First-principles data

1. C on Si's site near the interface of nitrided SiO2 on 4H-SiC(11-20), 3.7 Å into the 4H-SiC from interface 2, at a site bonded to 4 C, Fermi level at the VBM of 4H-SiC, against graphite and Si: r2SCAN meta-GGA (remark: one site in one model; not checked against measurements) defect formation energy E<sub>f</sub> for q = +1 4.38 eV, defect formation energy E<sub>f</sub> for q = 0 4.12 eV, defect formation energy E<sub>f</sub> for q = -1 6.86 eV, defect formation energy E<sub>f</sub> for q = -2 9.87 eV
2. clean AlN(10-10), C atom (bonded to 3 H and Si; one of 3 alike) of intact adsorbed SiMe3(NMe2), surface coverage 1.08 nm⁻²: HSE06 ΔSCF on r²SCAN+rVV10 geometries (remark: its lab check passed, but had no case like this; at best metastable, as a reacted form is lower) C 1s XPS peak position on a binding-energy scale zeroed at the adsorbate-free surface's vacuum level and calibrated with one measured line 289.19 eV
3. monoclinic hafnium(IV) oxide, interstitial Rh, total magnetization (μB): 0 for q = +3, 1 for q = +2: HISS (remark: a lower electronic state was found; an unsure charge correction; the host also self-traps holes; such values missed their lab check) vertical valence-band-to-defect transition energy, initial charge +3 4.17 eV
4. rutile tin(IV) oxide, Al substituting for Sn, charge +1, spin 1, about C1 symmetry, nucleus: Sn with 6 O at 2.03 to 2.23 Å, 2.23 Å from the atom with the most spin: HSE06 hybrid DFT Voronoi atomic spin population ρ -0.006 electrons, PAW-sphere s spin population of the atom -0.003 electrons, local p-channel spin population (PAW-sphere projection) -0.006 electrons, N<sub>d</sub>↑ − N<sub>d</sub>↓ in the atom's PAW sphere -0.002 electrons, f component of the site's PAW-sphere spin magnetisation 0.001 electrons
5. the gas-phase protolysis Rh(CH2CHCH2)(CO)2 + CH3OH → Rh(CH3O)(CO)2 + CH3CHCH2: PW6B95-D3(BJ)//ωB97X-D3(BJ) (remark: the same calculation in ωB97M-V missed its lab check on transition metals' reaction enthalpies) ΔH of reaction at 298 K 105.4 kJ mol⁻¹
6. clean (110) face of GaP, reaction Zn (adatom) + Ga (top layer) → Zn (top layer) + Ga (adatom) (an adatom's exchange into the top layer), 1.25 nm² supercell: HSE06-D3(BJ)//r²SCAN+rVV10 (remark: not checked against measurements) E<sub>act</sub> 1.40 eV, reverse activation energy from an intermediate 1.45 eV
7. the gas-phase reaction [Mg(SiH3)2]2 → 2 Mg(SiH3)2: PBE0-D3(BJ) (remark: not checked against measurements) Δ<sub>diss</sub>H(298 K) 96.9 kJ mol⁻¹, ΔrS(298 K, 1 bar) 182 J/(mol K)
8. the gas-phase dissociation Zr(SiH3)(OMe)3 → Zr(SiH3)(OMe)2 + OCH3: B2GP-PLYP-D3(BJ)//ωB97X-D3(BJ) (remark: not checked against measurements) bond dissociation energy at 0 K 5.25 eV
9. single W dopant replacing a host atom 4.6 Å under the Mo(100) surface: rev-vdW-DF2 W height above the topmost atoms of the clean surface -4.59 Å, distance of W from the ideal lattice position 0.00 Å, W–Mo NN distance 2.72 Å, QTAIM charge of W -0.13 e, largest shift in a host atom's position 0.01 Å
10. the gas-phase protolysis MoO2Br2 + HI → MoO2BrI + HBr: PW6B95-D3(BJ)//ωB97X-D3(BJ) (remark: the same calculation in ωB97M-V missed its lab check on transition metals' reaction enthalpies) ΔH of reaction at 298 K 2.4 kJ mol⁻¹
11. the gas-phase dissociative ionization e⁻ + RuFCl3 → RuFCl2 + Cl⁺ + 2 e⁻: r²SCAN-D4//ωB97X-D3(BJ) (remark: not checked against measurements; a ground state's spin is unsure) thermodynamic threshold (T = 0 K) 15.49 eV
12. isolated system of one neutral carbon atom and one neutral zirconium atom, lowest-energy electronic solution found, vs. two non-interacting atoms: scalar-relativistic MP2 (remark: not checked against measurements) V(r = 1 Å) 34.99 eV, V(r = 1.1 Å) 17.79 eV, V(r = 1.2 Å) 7.684 eV, V(r = 1.3 Å) 1.631 eV, V(r = 1.4 Å) -1.992 eV, V(r = 1.5 Å) -3.963 eV